Calculated properties

formula, space group, system, theory, remark, hole mass (harmonic mean over directions) [m_e]
indium(II) sulfide, Pnnm, "uniaxial [100] strain of +3%, laterally clamped", TASK, doubtful, 0.721